Calculations on a missing N atom paired with a Ge-on-Al substitution in wurtzite aluminum nitride with HSE06 hybrid DFT (remark: Ge_Al–v_N(-4) may not be converged) yield a binding energy Eb for Ge(Al) (q = -1) + v(N) (q = -2) + e⁻ ⇌ (Ge(Al)–v(N)) (q = -4) (> 0 is attractive) of 3.46 eV. With r2SCAN meta-GGA, we obtain for F on O's site in HfO2 (Pca21) a charge-state transition level (1-/1+) referenced to the VBM of 4.70 eV.